chromium diarsenide (CrAs2) (space group Pnn2, #34), at p = 10 GPa; DFT-PBEsol; theoretical band gap 0.00 eV